DFT results

LaIrAs (space group No. 109) (biaxially strained by +2% in the (100) plane, cell otherwise fixed) was studied in HSE06, where its calculated band gap equals 0.00 eV. In experiments on unstrained LaIrAs (I41md), the band gap is 0 eV (a metal, no gap).
Within HSE06, Zn2Cd2OTe3 (space group C2) is found to have a calculated band gap of 0.86 eV.
Within M05-2X, BaGa2SiN4 (space group No. 121) is found to have a calculated band gap of 4.50 eV.
Within HSE06+D3(BJ), V4Se4BrCl3 (space group No. 8) is found to have a calculated band gap of 1.16 eV.
Within Hartree-Fock, Ag2CO3 (space group P21/m) (-1.5% biaxial strain in the (010) plane) is found to have a calculated band gap of 10.19 eV. As measured, unstrained Ag2CO3 (monoclinic, P21/m) has a band gap of 2.5 eV.
Within HSE06+D3(BJ), P2Te5 (space group C2/m) is found to have a calculated band gap of 0.00 eV.
alpha-HfNBr was studied in HSE06+D3(BJ), where its calculated band gap equals 3.26 eV.
Within HSE06, SrPbSe2 (space group No. 12) (cell parameters taken from SrSnSe2) is found to have a calculated band gap of 1.31 eV.
Within LDA, TiRhCuGa (space group No. 216) (biaxially strained by +2.4% in the (111) plane, cell otherwise fixed) is found to have a calculated band gap of 0.00 eV.
Within HSE06, MgCd3Se4 (space group R3m) is found to have a calculated band gap of 1.82 eV.
In4Ga3AlAs8 (space group No. 115) was studied in rev-vdW-DF2, where its calculated band gap equals 0.00 eV.
NiSn4 (space group No. 139) (-2.4% equibiaxial strain in (001)) was studied in HSE06, where its calculated band gap equals 0.00 eV.
Within HISS, Fr3Cs3H2F4 (space group No. 12) is found to have a calculated band gap of 4.29 eV.
Within HSE06, La6BiPSe4 (space group No. 12) is found to have a calculated band gap of 0.00 eV.
Cu2InGaS4 (space group No. 82) ([001]–[110] shear strain: +3.6%) was studied in HSE06, where its calculated band gap equals 1.66 eV.
ordered Ca0.25Sr0.75S (space group No. 123) was studied in RS-DDH, where its calculated band gap equals 3.86 eV.